Simulation summary

- hexagonal WTaN2 in P-6m2, O_N defect, 25% O doping: DFT (r2SCAN) lattice parameter a 2.893 Å, lattice parameter c 6.551 Å, mean dopant–neighbour distance over the 6 closest atoms 2.448 Å, per-atom volume change ΔV/V_0 12.83 %
- rhombohedral In2CS in R3m, neutral S_C defect, 28-atom supercell, referenced to the pure elements: DFT (LDA) (remark: doubtful: it includes the strain energy of another functional's geometry) defect formation energy -2.92 eV